Calculated properties

amorphous InGaZnO4, O atom (bonded to 1 In, 1 Ga and 1 Zn; 3.12 Å from the defect) at interstitial H (charge -1; as a hydroxyl; nearest metals Zn at 2.4 Å, Zn at 2.5 Å, Ga at 2.5 Å, Ga at 2.5 Å and In at 2.8 Å); LAK on r²SCAN geometries (remark: such values missed their lab check; a learned potential made the glass; metals trap two of the electrons, and in HSE06 such forms are almost never as stable as charge +1); C_Q(¹⁷O) 4.90 MHz